Compound, Symmetry, Case, Functional, Remark, Electron affinity [eV]
BaMg₂Sb₂, "P-3m1, #164", "(0001) surface, outermost layer half a plane of Ba, subsurface Sb, from the bulk band edges", r2SCAN+rVV10, "The ionisation energy lies outside the usual range, so it may be wrong", 0.57